First-principles data

r2SCAN run on TiN (Fm-3m, no. 225), interstitial Fe atom (remark: not checked against measurements) finished: dissolution energy of Fe, referenced to bulk Fe = 6.98 eV
transition-state theory with Eckart tunneling on CCSD(T)//ωB97X-D3(BJ) run on gas-phase reaction MoO2Br2 + SiH3OH → MoO(OSiH3)(OH)Br2, second reactant: a molecular model of a lone silanol, in its smallest model; surface modeled: silica (remark: not checked against measurements; its basis overbinds saddles with such heavy atoms, so the barrier is probably too low) finished: decadic logarithm of the reaction rate constant in cm³ per molecule per second at 100 °C in the high-pressure limit = -24.6, decadic logarithm of the reaction rate constant in cm³ per molecule per second at 200 °C in the high-pressure limit = -22.7, decadic logarithm of the reaction rate constant in cm³ per molecule per second at 300 °C in the high-pressure limit = -21.4, decadic logarithm of the reaction rate constant in cm³ per molecule per second at 400 °C in the high-pressure limit = -20.4
r²SCAN+rVV10 run on Pca2₁ Hf0.5Zr0.5O2 with Ca on 6.25% and Nb on 12.5% of the cation sites, stress-free, one quasi-random Hf13Zr13Nb4Ca2O64 cell finished: orientationally averaged static dielectric constant, clamped cell = 25.4, static dielectric constant along the long a axis at fixed strain = 22.0, low-frequency dielectric constant along [010], clamped cell = 27.7, low-frequency dielectric constant along [001], the polar axis, at constant strain = 26.5
RPBE//rev-vdW-DF2 run on elementary step *CH2NH → *CHNH + *H on the Ni/Si-terminated (010) facet of NiSi in the cell setting with b < a < c (remark: not checked against measurements) finished: reaction energy with each species adsorbed separately = 0.37 eV